First-principles data

When the short-circuited Mo(110)/Pca2_1-Hf0.5Zr0.5O2(001)/Mo(110) heterostructure (8 cation planes thick, ordered alloy, bcc Mo strained to fit the film, abrupt single-domain model, polarization counted from cubic fluorite, with Sr in place of all the outermost cations and 1 O removed for each outermost cation at its top interface, polarized toward the top interface, at the interface that the polarization points away from) is calculated with r²SCAN+rVV10 (remark: not checked against measurements; the film became distorted at an interface), the d(outermost film cations–first electrode plane) is 2.82 Å, the buckling of the first electrode layer is 0.26 Å, the areal Bader charge density of the nearer half of the electrode is 3.34 e/nm², the average Bader charge per O atom in the film's outermost O layer is -1.24 e and the largest outward offset of the film's O from its terminal cation layer is 1.51 Å. When a shorted capacitor of polar (Pca21) HfO2 (111) between Ru(0001) electrodes (6 cation planes thick, hcp Ru strained to fit the film, abrupt single-domain model, polarization counted from cubic fluorite, with 1/2 O added and 1/2 H added for each outermost cation at its top interface, polarized away from the top interface, at the interface that the polarization points away from) is calculated with r²SCAN+rVV10 (remark: not checked against measurements), the d(outermost film cations–first electrode plane) is 3.41 Å, the buckling of the first electrode layer is 0.27 Å, the areal Bader charge density of the nearer half of the electrode is 4.79 e/nm², the average Bader charge per H atom in the film's outermost H layer is 0.16 e, the average Bader charge per O atom in the film's outermost O layer is -1.21 e and the largest outward offset of the film's H from its terminal cation layer is 2.39 Å. We ran r²SCAN+rVV10 on a zero-bias junction of FE Hf0.5Zr0.5O2(001) (Pca2_1) with Ti-terminated TiN(111) on both sides (8 cation planes thick, ordered alloy, rock-salt TiN strained to fit the film, abrupt single-domain model, polarization counted from cubic fluorite, with Pt in place of the metal of the electrode's first plane at its top interface, polarized toward the top interface, at the interface that the polarization points toward) (remark: not checked against measurements; an electrode reconstructed) and found that its d(outermost film cations–first electrode plane) is 2.23 Å, its buckling of the first electrode layer is 0.17 Å, its areal Bader charge density of the nearer half of the electrode is -3.48 e/nm², its average Bader charge per O atom in the film's outermost O layer is -1.18 e and its largest outward offset of the film's O from its terminal cation layer is 0.30 Å. When a short-circuited capacitor of tetragonal P4mm BaTiO3 (001) between a SrO-terminated SrRuO3(001) bottom electrode and an Au(001) top electrode (17 cation planes thick, ending in TiO2, cubic perovskite SrRuO3 and fcc Au strained to fit the film, abrupt single-domain model, polarized away from the top interface, reached by spontaneous reversal from the opposite polarity, at the interface that the polarization points toward) is calculated with r²SCAN+rVV10 (remark: not checked against measurements), the d(outermost film cations–first electrode plane) is 1.87 Å, the buckling of the first electrode layer is 0.13 Å, the areal Bader charge density of the nearer half of the electrode is 0.55 e/nm², the average Bader charge per O atom in the film's outermost O layer is -1.32 e and the largest outward offset of the film's O from its terminal cation layer is -0.10 Å. We ran r²SCAN+rVV10 on a polar o-phase (Pca21) Hf0.5Zr0.5O2 (001) layer between two grounded Ni (001) contacts (6 cation monolayers, chemically ordered alloy, epitaxially strained fcc Ni, ideal abrupt monodomain, nonpolar reference cubic fluorite, at the interface carrying the negative polarization bound charge) (remark: not checked against measurements) and found that its d(outermost film cations–first electrode plane) is 2.77 Å, its buckling of the first electrode layer is 0.36 Å, its areal Bader charge density of the nearer half of the electrode is 2.25 e/nm², its mean magnetic moment in the electrode's first plane is 0.79 μB, its average Bader charge per O atom in the film's outermost O layer is -1.22 e and its largest outward offset of the film's O from its terminal cation layer is 1.28 Å. When the short-circuited Ru(0001)/Pca2_1-ZrO2(111)/Ru(0001) heterostructure (6 cation planes thick, hcp Ru strained to fit the film, abrupt single-domain model, polarization counted from cubic fluorite, with 1/2 H added for each outermost cation at its top interface, polarized toward the top interface, at the interface that the polarization points toward) is calculated with r²SCAN+rVV10 (remark: not checked against measurements), the d(outermost film cations–first electrode plane) is 2.90 Å, the buckling of the first electrode layer is 0.12 Å, the areal Bader charge density of the nearer half of the electrode is 0.68 e/nm², the average Bader charge per H atom in the film's outermost H layer is -0.41 e, the average Bader charge per O atom in the film's outermost O layer is -1.28 e and the largest outward offset of the film's H from its terminal cation layer is 1.34 Å. When the short-circuited W(110)/Pca2_1-Hf0.5Zr0.5O2(001)/W(110) heterostructure (8 cation planes thick, ordered alloy, bcc W strained to fit the film, abrupt single-domain model, polarization counted from cubic fluorite, with Ru in place of the metal of the electrode's first plane at its top interface, polarized toward the top interface, at the interface that the polarization points toward) is calculated with r²SCAN+rVV10 (remark: not checked against measurements; an electrode reconstructed), the d(outermost film cations–first electrode plane) is 2.45 Å, the buckling of the first electrode layer is 0.25 Å, the areal Bader charge density of the nearer half of the electrode is -1.43 e/nm², the average Bader charge per O atom in the film's outermost O layer is -1.24 e and the largest outward offset of the film's O from its terminal cation layer is 0.70 Å. We ran r²SCAN+rVV10 on a shorted capacitor of polar (Pca21) Hf0.5Zr0.5O2 (001) between Ta-ended TaN(111) electrodes (8 cation planes thick, ordered alloy, rock-salt TaN strained to fit the film, abrupt single-domain model, polarization counted from cubic fluorite, with 1 O added for each outermost cation at its top interface, polarized toward the top interface, at the interface that the polarization points toward) (remark: not checked against measurements; an electrode reconstructed; the film reconstructed here) and found that its d(outermost film cations–first electrode plane) is 2.84 Å, its buckling of the first electrode layer is 0.35 Å, its areal Bader charge density of the nearer half of the electrode is 8.72 e/nm², its average Bader charge per O atom in the film's outermost O layer is -1.30 e and its largest outward offset of the film's O from its terminal cation layer is 1.79 Å.